| Formula | Method | Remark | d_min(Si_ads-Si_surf) [Å] | Si–H bond length in the adsorbate [Å] | d(Si–Si) in the adsorbate [Å] |
|---|---|---|---|---|---|
| SiH2SiH2/t-MoSi2(112) (Si-terminated) | rev-vdW-DF2 | some starts fell apart, so it may be short-lived | 2.38 | 1.50 | 2.40 |